First-principles data

Q: What does GGA-PBEsol give for 4H-SiC (P63mc before relaxation) (remark: doubtful: it includes the strain energy of another functional's geometry)?
A: The energy per atom referenced to the R3m structure is -0.35 meV/atom.

Q: What does Stillinger-Weber (force field) give for wurtzite ZnS?
A: The energy per atom referenced to the R3m structure is 0.00 meV/atom.